Computed values

Te(Mg) in zincblende MgSe (1 in 27) was studied in DFT (PBEsol), where its energy of substitution equals 3.8 eV.

Cu(Ni) (next to 6 Au and 6 Ni) in Ni7Au2 (P-31m) (1 in 21) was studied in r2SCAN meta-GGA, where its energy of substitution equals -0.2 eV.

Within HSE06 hybrid DFT, Sn(Bi) in FeBi2HfO6 (P21/c) (1 in 8) (remark: doubtful: it includes the strain energy of another functional's geometry) is found to have an energy of substitution of 0.3 eV.

Pb substituting for In (next to 1 As and 3 Sb) in In3Ga2AsSb4 (P1) (1 in 9) was studied in HSE06 hybrid DFT (remark: doubtful: it includes the strain energy of another functional's geometry), where its energy of substitution equals 1.3 eV.

Within r2SCAN meta-GGA, O substituting for F in LiWF6 (Fm-3m) (1 in 24) (remark: doubtful: it includes the strain energy of another functional's geometry) is found to have an energy of substitution of -0.4 eV.

Within PET-OMat-S (machine-learned potential), Cs(K) (next to 3 As, 6 K and 1 P) in K4ZnAsP (R3m) (1 in 16) is found to have an energy of substitution of 0.2 eV.

Cd(In) in MgHf4InC2 (P-6m2) (1 in 4) was studied in DFT (PBEsol), where its energy of substitution equals 0.7 eV.

Ba(K) in KHgC2N2I (Cmcm) (1 in 6) was studied in DFT-LDA (remark: doubtful: it includes the strain energy of another functional's geometry), where its energy of substitution equals -0.9 eV.

Within r2SCAN meta-GGA, S substituting for N (next to 4 Hf, 1 Mo and 1 Ti) in Hf2TiMoN2 (Amm2) (1 in 8) (remark: doubtful) is found to have an energy of substitution of 2.4 eV.

Within HSE06 hybrid DFT, Cl(Br) (site 3 of 4) in Sc7CBr12 (R3) (1 in 24) (remark: doubtful: the cells may differ in a second way, such as a distortion that only some of them made, so their differences needn't come from the stated change) is found to have an energy of substitution of -0.5 eV.

Within rVV10, Bi(Se) (site 4 of 4) in In3Ga5Se4S4 (P3m1) (1 in 12) is found to have an energy of substitution of 2.1 eV.

Ca(Sr) in inverse perovskite Sr3SnO (1 in 24) was studied in DFT-LDA (remark: doubtful: it includes the strain energy of another functional's geometry), where its energy of substitution equals -0.1 eV.

Within r2SCAN meta-GGA, Br(Te) (site 3 of 3) in Zr5Te6 (P-3m1) (1 in 18) is found to have an energy of substitution of 0.2 eV.

Within optB88-vdW, I substituting for Te (site 1 of 2) in Y6ZnTe3S2 (C2/m) (1 in 9) (remark: doubtful: it includes the strain energy of another functional's geometry) is found to have an energy of substitution of 0.7 eV.

Sr(Ca) in CaGa4 (I4/mmm) (1 in 9) was studied in HSE06 hybrid DFT, where its energy of substitution equals -0.3 eV.

Within r2SCAN+D3(BJ), Pb substituting for Bi (site 3 of 3) in ScBi3Sb2Te9 (P3m1) (1 in 9) is found to have an energy of substitution of -0.2 eV.